Computed values

Within PBE, the (100) surface of alpha-KHF2 (I4/mcm) (5.5 Å film) is found to have a calculated band gap of 7.47 eV.